Calculated properties

Formula & Space group & System & Method & Remark & Result \\
\hline
diamond cubic Si & - & $\mathrm{O_{i}}$-$\mathrm{S_{Si}}$ complex, charge +1, spin 1/2, about C1 symmetry, nucleus: Si with 4 Si at 2.35 to 2.36 Å, 5.78 Å from the atom with the most spin & DD-PBE0 on HSE06 geometries & - & local spin population from Voronoi analysis 0.018 electrons \\
monoclinic Ga$_{2}$O$_{3}$ & - & point defect $\mathrm{C_{i}}$, charge +3, spin 1/2, about Cs symmetry, nucleus: Ga with 6 O at 1.87 to 2.16 Å, 2.56 Å from the atom with the most spin & PBEsol on HSE06 geometries & this charge is never the stable one & local spin population from Voronoi analysis 0.015 electrons \\
alpha-quartz SiO2 & P3221 & interstitial Cu, charge 0, spin 1/2, about C2 symmetry, nucleus: Cu with 2 O at 2.15 to 2.16 Å and 1 Si at 2.33 Å, part of the defect and with the most spin & PBEsol on HSE06 geometries & this charge is never the stable one & local spin population from Voronoi analysis 0.356 electrons \\
monoclinic ZrO2 & P21/c & interstitial O next to interstitial O, charge +1, spin 1/2, about C1 symmetry, nucleus: O with 1 O at 1.36 Å and 3 Zr at 2.22 to 2.83 Å, part of the defect and with the most spin & r2SCAN on HSE06 geometries & - & local spin population from Voronoi analysis 0.519 electrons \\
4H-SiC & P63mc & interstitial Ni, 4H polytype, charge +2, spin 1, about C3v symmetry, nucleus: Si with 4 C at 1.87 to 1.91 Å, 3.97 Å from the atom with the most spin, mean of 3 alike & r2SCAN on HSE06 geometries & - & local spin population from Voronoi analysis 0.026 electrons \\
β-Si$_{3}$N$_{4}$ & #176 & point defect $\mathrm{V_{Si}}$, charge 0, spin 1, about Cs symmetry, nucleus: Si with 4 N at 1.71 to 1.74 Å, 1.71 Å from the atom with the most spin, mean of 2 alike & HSE06 & - & local spin population from Voronoi analysis 0.005 electrons; PAW-sphere s spin population of the atom -0.003 electrons; N$_{p}$↑ − N$_{p}$↓ in the atom's PAW sphere -0.009 electrons; integrated d spin density inside the atomic PAW sphere 0.009 electrons \\
sinoite (Si$_{2}$N$_{2}$O) & - & point defect $\mathrm{Ge_{Si}}$, charge -1, spin 1/2, about C1 symmetry, nucleus: Si with 1 O at 1.63 Å and 3 N at 1.69 to 1.74 Å, 3.1 Å from the atom with the most spin & r2SCAN on HSE06 geometries & this charge is never the stable one & local spin population from Voronoi analysis 0.008 electrons \\
baddeleyite-type HfO$_{2}$ & - & $\mathrm{N_{O}}$-$\mathrm{F_{O}}$ complex, charge -1, spin 1/2, on the O site with 4 Hf at a mean 2.20 Å and the O site with 3 Hf at a mean 2.08 Å, about C1 symmetry, nucleus: Hf with 7 O at 2.05 to 2.23 Å, 3.38 Å from the atom with the most spin & HSE06 & - & local spin population from Voronoi analysis 0.029 electrons; PAW-sphere s spin population of the atom 0.001 electrons; integrated d spin density inside the atomic PAW sphere 0.028 electrons \\
ordered Hf$_{0.5}$Zr$_{0.5}$O$_{2}$ & #7 & point defect $\mathrm{La_{Zr}}$, polar orthorhombic phase, Hf and Zr in alternate (001) planes, charge +1, spin 1, about C1 symmetry, nucleus: Hf with 7 O at 2.02 to 2.31 Å, 5.14 Å from the atom with the most spin & HSE06 & a lower, rearranged state exists; the defect's images may have set the spin's place & local spin population from Voronoi analysis -0.012 electrons; PAW-sphere s spin population of the atom -0.001 electrons; N$_{p}$↑ − N$_{p}$↓ in the atom's PAW sphere -0.001 electrons; integrated d spin density inside the atomic PAW sphere -0.012 electrons \\
cubic InP & #216 & point defect $\mathrm{P_{i}}$, charge +2, spin 1/2, about C3v symmetry, nucleus: P with 1 P at 2.34 Å and 4 In at 2.63 to 2.75 Å, 2.34 Å from the atom with the most spin, mean of 3 alike & r2SCAN on HSE06 geometries & this charge is never the stable one & local spin population from Voronoi analysis 0.082 electrons \\
zinc-blende Si$_{0.5}$Ge$_{0.5}$ & #216 & point defect $\mathrm{B_{i}}$, an ordered alloy, charge 0, spin 1/2, about Cs symmetry, nucleus: Si with 4 Ge at 2.40 to 2.46 Å, 5.85 Å from the atom with the most spin & HSE06 & this charge is never the stable one & local spin population from Voronoi analysis 0.038 electrons; PAW-sphere s spin population of the atom 0.006 electrons; N$_{p}$↑ − N$_{p}$↓ in the atom's PAW sphere 0.013 electrons \\
wurtzite AlN & P63mc & O on N's site next to a vacancy of Al, charge +1, spin 3/2, about Cs symmetry, nucleus: Al with 4 N at 1.87 to 1.88 Å, 1.88 Å from the atom with the most spin, mean of 2 alike, the higher in isotropic coupling's size of 2 such & PBEsol on HSE06 geometries & a state with opposed spins is lower; the ground state is unsure & local spin population from Voronoi analysis 0.003 electrons \\